MgZn3O4 [Pmm2], -1.6% uniaxial strain along [100] by PBEsol => electron band mass 0.21 m₀
Ba2LaNbO6 [C2/m, No. 12], -3.6% biaxial strain in the (001) plane, other dimensions held by PBEsol => electron band mass 0.75 m₀
BaSrZr2O6 [Amm2], +1.5% uniaxial strain along [010], other dimensions held by LDA => electron band mass 0.51 m₀
MoSeTe [P-6m2], +1.5% biaxial strain in the (0001) plane by r2SCAN (remark: doubtful) => electron band mass 0.70 m₀